Calculated properties

crystal; symmetry; theory; power reflection coefficient at 589 nm [%]; real refractive index (589 nm); k at 589 nm; real refractive index (193 nm); k at 193 nm
Si2S3; P-31m; TM; 29.31; 3.306; 0.407; 2.464; 2.622